DFT results

| Formula | Space group | Theory | Result |
|---|---|---|---|
| orthorhombic V₁₂AuGe₃ (vanadium gold germanide) | Pmmm | r²SCAN | 3d orbital population per V atom (occupied states) 4.0; occupied V 3d band centre relative to EF -1.56 eV; 5d orbital population per Au atom (occupied states) 9.4; occupied Au 5d band centre relative to EF -6.14 eV; 4s orbital population per Ge atom (occupied states) 1.4; occupied Ge 4s band centre relative to EF -9.67 eV |
| monoclinic AgRu(SO₄)₂ | C2/m | r²SCAN | 4d orbital population per Ag atom (occupied states) 9.9; occupied Ag 4d band centre relative to the VBM -1.70 eV; 4d orbital population per Ru atom (occupied states) 6.3; occupied Ru 4d band centre relative to the VBM -2.29 eV; 3p orbital population per S atom (occupied states) 1.2; occupied S 3p band centre relative to the VBM -8.26 eV |
| La3CmO4Cl4 | Pmm2 | r²SCAN | 5d orbital population per La atom (occupied states) 1.2; occupied La 5d band centre relative to the VBM -2.38 eV; 4f orbital population per La atom (occupied states) 0.2; occupied La 4f band centre relative to the VBM -1.45 eV; Cm 6d orbital occupancy per atom 1.2; mean energy of filled Cm 6d states referenced to the top of the valence band -2.39 eV |
| triclinic Sb₂F₁₃ | P1̄ | r2SCAN+rVV10 | 5s orbital population per Sb atom (occupied states) 0.6; occupied Sb 5s band centre relative to EF -6.78 eV; 5p orbital population per Sb atom (occupied states) 0.8; occupied Sb 5p band centre relative to EF -3.49 eV; 2p orbital population per F atom (occupied states) 5.4; occupied F 2p band centre relative to EF -1.65 eV |
| monoclinic intermetallic V₂Pd₈Ga | C2/m | r²SCAN | 4p orbital population per Ga atom (occupied states) 2.1; occupied Ga 4p band centre relative to EF -3.75 eV |
| monoclinic intermetallic La₂Pd₂Ag₃ | C2/m | r²SCAN | 4d orbital population per Ag atom (occupied states) 9.8; occupied Ag 4d band centre relative to EF -5.02 eV |
| monoclinic Cs₂Dy₂US₆ (cesium dysprosium uranium sulfide) | C2/m | r2SCAN+rVV10 | 5p orbital population per Cs atom (occupied states) 6.0; occupied Cs 5p band centre relative to the VBM -8.93 eV; 5d orbital population per Dy atom (occupied states) 1.8; 6d orbital population per U atom (occupied states) 2.3; 5f orbital population per U atom (occupied states) 2.8; occupied U 5f band centre relative to the VBM -0.70 eV |
| cubic intermetallic MoNi₄Pd | F4̄3m | r²SCAN | 4d orbital population per Mo atom (occupied states) 5.3; occupied Mo 4d band centre relative to EF -3.14 eV; 3d orbital population per Ni atom (occupied states) 8.8; occupied Ni 3d band centre relative to EF -2.32 eV; 4d orbital population per Pd atom (occupied states) 9.2; occupied Pd 4d band centre relative to EF -3.59 eV |
| rhombohedral Y₈CN₃ | R3̄m | r2SCAN+rVV10 | 4d orbital population per Y atom (occupied states) 1.8; occupied Y 4d band centre relative to EF -1.95 eV; 2p orbital population per C atom (occupied states) 3.3; occupied C 2p band centre relative to EF -2.24 eV; 2p orbital population per N atom (occupied states) 4.1; occupied N 2p band centre relative to EF -3.72 eV |
| Nd2O2S | P-3m1 | r²SCAN | 5d orbital population per Nd atom (occupied states) 1.4; occupied Nd 5d band centre relative to the VBM -2.49 eV; 2p orbital population per O atom (occupied states) 4.8; occupied O 2p band centre relative to the VBM -2.20 eV; 3p orbital population per S atom (occupied states) 4.8; occupied S 3p band centre relative to the VBM -1.21 eV |
| monoclinic C₁₄H₁₂CdN₄OS₂ | C2/c | r2SCAN+rVV10 | 2p orbital population per N atom (occupied states) 3.9; occupied N 2p band centre relative to the VBM -5.05 eV; 1s orbital population per H atom (occupied states) 0.6; occupied H 1s band centre relative to the VBM -6.69 eV; 3p orbital population per S atom (occupied states) 4.4; occupied S 3p band centre relative to the VBM -2.60 eV |
| monoclinic CsGaSb₂ (cesium gallium antimonide) | C2/c | r2SCAN+rVV10 | 5p orbital population per Cs atom (occupied states) 5.9; occupied Cs 5p band centre relative to the VBM -9.53 eV; 4s orbital population per Ga atom (occupied states) 1.2; occupied Ga 4s band centre relative to the VBM -6.69 eV; 4p orbital population per Ga atom (occupied states) 2.1; 5s orbital population per Sb atom (occupied states) 1.6 |
| monoclinic MnAmI₆ (manganese americium iodide) | C2/m | r2SCAN+U+rVV10 | 3d orbital population per Mn atom (occupied states) 5.3; occupied Mn 3d band centre relative to EF -3.94 eV; 6d orbital population per Am atom (occupied states) 2.2; 5f orbital population per Am atom (occupied states) 6.3; occupied Am 5f band centre relative to EF -1.14 eV; 5p orbital population per I atom (occupied states) 5.2 |
| tetragonal intermetallic SrYIn₂ | P4/mmm | r²SCAN | 4d orbital population per Y atom (occupied states) 2.0; occupied Y 4d band centre relative to EF -1.84 eV; 5s orbital population per In atom (occupied states) 1.4; occupied In 5s band centre relative to EF -5.48 eV; 5p orbital population per In atom (occupied states) 2.5; occupied In 5p band centre relative to EF -1.66 eV |
| hexagonal Zr₆MoSb₂ (zirconium molybdenum antimonide) | P6̄2m | r²SCAN | 4d orbital population per Zr atom (occupied states) 3.1; occupied Zr 4d band centre relative to EF -1.77 eV; 4d orbital population per Mo atom (occupied states) 5.4; occupied Mo 4d band centre relative to EF -2.07 eV; 5s orbital population per Sb atom (occupied states) 1.5; occupied Sb 5s band centre relative to EF -10.23 eV |
| rhombohedral RbLi₆NpO₆ (rubidium lithium neptunium oxide) | R3̄m | r2SCAN+U | 4p orbital population per Rb atom (occupied states) 5.9; occupied Rb 4p band centre relative to the VBM -11.33 eV; 6d orbital population per Np atom (occupied states) 1.7; occupied Np 6d band centre relative to the VBM -3.99 eV; 5f orbital population per Np atom (occupied states) 3.6; occupied Np 5f band centre relative to the VBM -1.67 eV |
| ZrIrBi | F-43m | r²SCAN | 6p orbital population per Bi atom (occupied states) 3.5; occupied Bi 6p band centre relative to the VBM -3.40 eV |
| hexagonal Cr₄GaC₂As | P6̄m2 | r²SCAN | 3d orbital population per Cr atom (occupied states) 5.0; occupied Cr 3d band centre relative to EF -2.57 eV; 4s orbital population per Ga atom (occupied states) 1.2; occupied Ga 4s band centre relative to EF -6.28 eV; 4p orbital population per Ga atom (occupied states) 2.1; occupied Ga 4p band centre relative to EF -3.16 eV |
| tetragonal intermetallic YScZn₂ | P4/mmm | r²SCAN | 4d orbital population per Y atom (occupied states) 2.5; occupied Y 4d band centre relative to EF -1.75 eV; 3d orbital population per Sc atom (occupied states) 2.1; occupied Sc 3d band centre relative to EF -1.55 eV; 3d orbital population per Zn atom (occupied states) 9.9; occupied Zn 3d band centre relative to EF -7.20 eV |
| MnV2Se4S2 | R3m | r2SCAN+rVV10 | 3d orbital population per Mn atom (occupied states) 5.3; occupied Mn 3d band centre relative to EF -3.65 eV; 3d orbital population per V atom (occupied states) 3.8; occupied V 3d band centre relative to EF -2.48 eV; 4p orbital population per Se atom (occupied states) 4.4; occupied Se 4p band centre relative to EF -3.34 eV |
| Ac(OH)3 | P63/m | r²SCAN | 6d orbital population per Ac atom (occupied states) 1.1; occupied Ac 6d band centre relative to the VBM -2.54 eV; 5f orbital population per Ac atom (occupied states) 0.4; occupied Ac 5f band centre relative to the VBM -2.25 eV; 2p orbital population per O atom (occupied states) 4.9; occupied O 2p band centre relative to the VBM -2.20 eV |
| La6YMg2 | Fmmm | r²SCAN | 5d orbital population per La atom (occupied states) 2.5; occupied La 5d band centre relative to EF -0.96 eV; 4f orbital population per La atom (occupied states) 0.1; occupied La 4f band centre relative to EF -0.58 eV; 4d orbital population per Y atom (occupied states) 1.9; occupied Y 4d band centre relative to EF -0.92 eV |
| triclinic C₈H₁₃CdCl₂N₅O₄ | P1̄ | r2SCAN+rVV10 | 4d orbital population per Cd atom (occupied states) 10; occupied Cd 4d band centre relative to the VBM -6.88 eV; 2p orbital population per C atom (occupied states) 2.3; occupied C 2p band centre relative to the VBM -5.99 eV; 2p orbital population per O atom (occupied states) 4.7; occupied O 2p band centre relative to the VBM -4.21 eV |
| orthorhombic intermetallic LaPdAl₄ | Pmma | r²SCAN | 3p orbital population per Al atom (occupied states) 2.0; occupied Al 3p band centre relative to EF -3.55 eV |